{"formula": "a-Zn2SiO4", "case": "reaction Si-O + H2 → Si-H + H-O of one molecule with one Si-O bond, at one 1.65 Å bond picked for a low product, with the attacked Si bonded to 4 O, and the leaving O to 1 Si and 2 Zn at angles of 91° and 111° to the bond", "xc": "r2SCAN+rVV10", "remark": "not checked against measurements; a learned potential made the glass; the search is unsure in glasses with a metal", "initial-state energy (molecule next to the bond) referenced to the free gas and the bare glass [eV]": 0.16}